First-principles data

HSE06 (partly with r2SCAN force constants) + T-matrix and Boltzmann transport predicts that P in an interstitial position in aluminum nitride (-1 charge state, excluding phonon scattering by free carriers, isotropic average) (remark: the same calculation in r2SCAN missed its lab check on dopants that give free carriers; the defect's scattering is probably a little low) has a lattice thermal conductivity at 300 K for a defect concentration of 1 × 10¹⁷ cm⁻³ of 337 W/(m K), a lattice thermal conductivity at 300 K for a defect concentration of 1 × 10¹⁸ cm⁻³ of 316 W/(m K), a lattice thermal conductivity at 300 K for a defect concentration of 1 × 10¹⁹ cm⁻³ of 226 W/(m K) and a phonon thermal conductivity at 300 K and a defect density of 1 × 10²⁰ cm⁻³ of 91.0 W/(m K).
r2SCAN-D4//PBE0-D3(BJ) gives the gas-phase reaction IrF2 → IrF + F (remark: not checked against measurements; spin-orbit coupling is treated only roughly) a BDE at 298 K of 504.1 kJ mol⁻¹.
r2SCAN-D4/SMD//B3LYP-D4 predicts that the aqueous cleavage of the Si-O bond of Si(CH3)3-OSi(OH)3 (a cluster model of a silylated oxide or low-k film) by HF (microsolvated by 3 extra waters, 1 mol/L etchant, associative route) (remark: this method missed its lab check) has a ΔG‡ at 25 °C (maximum rise in G from the reactants or any prior minimum) of 110.3 kJ mol⁻¹ and a log10 of the per-bond transition state theory rate in s⁻¹ at 25 °C in 1 M etchant of -6.5.
r2SCAN-D4//rev-vdW-DF2 predicts that the sublimation 1/2 Mg2(thd)2(dmamp)2(s) → MgC17H33NO3(g) (molecular solid crystallizing in P-1, primitive cell containing 1 formula unit) (remark: the same calculation in rev-vdW-DF2 missed its lab check on differences between like compounds) has an E_sub (no ZPE or thermal corrections) of 201.6 kJ mol⁻¹ and a latent heat of sublimation at 298 K, estimated by subtracting 2RT from the static energy of 196.6 kJ mol⁻¹.
r2SCAN-D4/SMD//B3LYP-D4 predicts that the aqueous reaction CH3COOH + Si(NH2)3(N(SiH3)2) → Si(NH2)3(OC(O)(CH3)) + SiH3(NHSiH3) (undissociated molecules at 1 mol/L in pure water, no explicit solvent) (remark: checked against only a few measurements) has a G(products) − G(reactants) at 25 °C of -28.8 kJ mol⁻¹.
r2SCAN + Landauer transport gives Cu segregated at the fcc Al Σ5 (210)[001] symmetric tilt GB (solute in interstitial positions, 5.61 per nm² of boundary area) (remark: this method missed its lab check on pure metals' clean boundaries; may not be converged) an additional specific resistance due to the solute of -0.023 fΩ m², a specific resistance (resistance × area) of 0.414 fΩ m², a mean electron reflection probability of 36.9 % and a G/A (Landauer) of 0.8912 ×10¹⁵ S/m².
r2SCAN+rVV10 predicts that Be-doped wurtzite ZnO with Be on 4.17% of cation sites (zero stress, one Zn46Be2O48 special quasirandom structure (SQS)) has an effective coordination number of zinc of 4.0, a mean bond length at Zn sites of 1.965 Å, an effective coordination number of beryllium of 4.0, a mean bond length at Be sites of 1.691 Å, an effective coordination number of oxygen of 3.9 and a mean bond length at O sites of 1.944 Å.
transition-state theory on ωB97M-V//r2SCAN+rVV10 predicts that bis(acetylacetonato)dicarbonylruthenium adsorbed on a full inhibitor layer of bis(dimethylamino)dimethylsilane (bound by SiMe2(NMe2)2 + H* → SiC4H12N* + C2H7N; 0.7 per nm²) on methylated amorphous SiO2 with 2.8 Si-CH3/nm² and 1.4 OH/nm² (model of SiOCH) (1.45 nm² surface unit cell, gas-phase pressure of 10 Pa) (remark: not checked against measurements; one patch of a glass that a learned potential made; the slab may have a lower form; with estimated vibrations) has a log10(θ) at adsorption-desorption equilibrium for the intact molecule, 250 °C, reactions ignored of -7.1.
rev-vdW-DF2 predicts that the reaction TiBr2* → TiBr* + Br* on Si-terminated C49-TiSi2(021) (axes a < c < b) (remark: this method puts whole depositions too far uphill) has an energy of reaction with all species adsorbed separately of -0.33 eV.
ωB97M-V//ωB97X-D3(BJ) predicts that elimination of a neutral Mg atom from gaseous Mg(NH2)⁻ to form NH2⁻ (remark: not checked against measurements) has a dissociation energy at 0 K of 2.14 eV.
ωB97X-D3(BJ) predicts that the gas-phase formation of MoO2(C2H5)F and Zn(C2H5)F from MoO2F2 and Zn(C2H5)2 via ligand exchange has a Mo-C bond length in the first product (bond formed by the reaction) of 2.09 Å, a Mayer bond order of the first product's new molybdenum–carbon bond of 1.02, a first product's Hirshfeld charge on molybdenum of 0.97 e, a d(Zn–F) of the new bond in the second product of 1.76 Å, a Mayer bond index for the Zn-F bond formed in the second product of 0.79 and a charge on the zinc centre in the second product by Hirshfeld partitioning of 0.56 e.
DFT-r2SCAN predicts that an O atom (bonded to 2 In and 2 Zn; 2.57 Å from the defect) at an O vacancy holding one H (charge -1; as H on metal; the missing O was bonded to 1 In, 1 Ga and 2 Zn; nearest metals In at 1.8 Å, Zn at 2.0 Å, Zn at 2.3 Å, Ga at 2.7 Å and Ga at 3.5 Å) in non-crystalline In–Ga–Zn oxide with [In]:[Ga]:[Zn] = 2:1:1 (remark: such values missed their lab check; a learned potential made the glass; it may ionize in a larger cell; metals trap two of the electrons, and in HSE06 such forms are almost never as stable as charge +1) has a ¹⁷O quadrupole coupling constant (C_Q) of 2.17 MHz and an asymmetry parameter η of the electric field gradient tensor of 0.32.
DFT-r2SCAN predicts that P at the Cu/TaN coincidence phase boundary, (111) plane of Cu against the N-terminated (0001) plane of WC-type TaN (substituting for Cu 0.8 Å from the interface plane, one solute atom per 0.66 nm², matched at 4:3 surface cells, rotated by 30°, TaN strained by -0.6% and -0.6%) (remark: not checked against measurements; an idealized interface, with no sites tried inside the TaN) has a segregation energy from substitutional solution in bulk copper (negative when the solute is bound) of 0.56 eV.
HSE06-D3//r2SCAN+rVV10 predicts that GeH4 adsorbed on bare monoclinic ZrO2(-111) (coverage 0.75 per nm², intact) (remark: not checked against measurements) has an energy of adsorption, negative when adsorption is favorable of -0.54 eV.
PBE0-D3(BJ)//ωB97X-D3(BJ) predicts that gaseous AlMe3(AsH3) (name: (arsine)trimethylaluminium) (remark: not checked against measurements) has a vertical ionisation energy (VIE) of 8.92 eV, an IP_ad of 8.08 eV, an AEA (anion consists of loosely bound fragments) of 0.42 eV and a vertical detachment energy (VDE) of the anion as a loosely bound fragment complex of 2.67 eV.
CCSD(T)//ωB97X-D3(BJ) gives dissociative electron attachment to gas-phase RhBr(CO) yielding Br⁻ and Rh(CO) (remark: not checked against measurements) a 0 K thermochemical limit for the reaction of -0.50 eV.
DFT-PBEsol gives a 4-atom W cluster on Ir(111) (unreacted with the surface) (remark: the same calculation in r2SCAN+rVV10 missed its lab check) an energy of the heaped or upright form less the flat-lying form of 1.10 eV.
transition-state theory on r2SCAN+rVV10 predicts that the reaction Hf-O + H2O → Hf-OH + H-O of one molecule with one Hf-O bond in HfAl2O5 with an amorphous structure (site: one bond selected for low TS energy, length: 2.07 Å, attacked Hf neighbours: 7 O, leaving O neighbours: 2 Al + 1 Hf, angles to the bond at O: 103°, 104°) (remark: not checked against measurements; a learned potential made the glass; other bonds change too; the attacked bond doesn't fully break; no tunnelling or back reaction) has a pre-exponential factor including the ZPE term at 25 °C (log10 of the value in s⁻¹) of 14.7, a pre-exponential factor including the ZPE term at 400 °C (log10 of the value in s⁻¹) of 13.7 and a pre-exponential factor including the ZPE term at 900 °C (log10 of the value in s⁻¹) of 13.5.
rev-vdW-DF2 with HSE06 band edges predicts that a Si atom occupying a Ta lattice site in ferroelectric lithium tantalate (Δμi = 0 for all elements, relative to the elemental phases) (remark: not checked against measurements) has a formation energy for EF in the middle of the band gap of 2.82 eV and a defect charge state q (EF at midgap) of -1 e.
r2SCAN on r2SCAN+rVV10 geometries predicts that one He atom in ZrSiO4 with an amorphous structure (passing through a ring of 3 Zr, 2 Si and 5 O at one periodic cell's bottleneck, centred 1.99 Å from the nearest atom of the undisturbed structure, closest contact 2.15 Å between He of the gas and O of the glass) (remark: the same calculation in r2SCAN+rVV10 missed its lab check on average over such films; a learned potential made the glass) has an activation energy for permeation, from the gas phase to the top of the easiest path through the glass of 0.71 eV and a diffusion activation energy ED (maximum along the most favourable pathway through the glass, measured from the most stable site) of 0.70 eV.
scalar-relativistic r2SCAN gives a pair of neutral Li and Ti atoms in vacuum (lowest-energy state found, separate α and β spatial orbitals) a total spin squared ⟨S²⟩ at an interatomic distance of 0.7 Å of 0.76, a total spin squared ⟨S²⟩ at an interatomic distance of 0.8 Å of 0.76, a total spin squared ⟨S²⟩ at an interatomic distance of 0.9 Å of 0.76, a total spin squared ⟨S²⟩ at an interatomic distance of 1 Å of 0.78, a total spin squared ⟨S²⟩ at an interatomic distance of 1.1 Å of 3.78 and a total spin squared ⟨S²⟩ at an interatomic distance of 1.2 Å of 3.79.
rev-vdW-DF2//r2SCAN+rVV10 predicts that the reaction HfCp(NMe2)3 → Hf(C5H5)(NMe2)2* + NMe2* (HfCp(NMe2)3 = (cyclopentadienyl)tris(dimethylamido)hafnium) at a full inhibitor layer of N,N-dimethylaniline (bound by PhNMe2 → C8H10N* + ½ H2; 1.9 per nm²) on clean ruthenium (0001) surface (slab cell with a surface area of 1.57 nm²) (remark: not checked against measurements; from a constrained structure, not a true saddle; the inhibitors move aside, over an unknown barrier) has an ETS relative to the separated reactants of 2.41 eV, a transition-state energy relative to the adsorbed state of 3.08 eV and an ETS(inhibited) − ETS(uninhibited), each at its best site of 4.18 eV.
RPBE on rescaled rev-vdW-DF2 geometries gives a single substitutional Sb impurity in the surface plane of Rh(111) (remark: the same calculation in rev-vdW-DF2 missed its lab check on pure metals) a substitution energy E_sub with SbH3 gas minus 3/2 H2 as the Sb reservoir and solid Rh as the Rh reservoir of -2.80 eV and an energy change on moving the impurity to this site from an equivalent site 4.3 Å below the surface of -1.51 eV.
r2SCAN+rVV10 gives zinc blende GaN with Zn on 8.33% of the cation sites and Zr on 8.33% of the cation sites (stress-free, one quasi-random Ga40Zn4Zr4N48 cell) a cell volume normalized per cation site of 23.37 Å^3.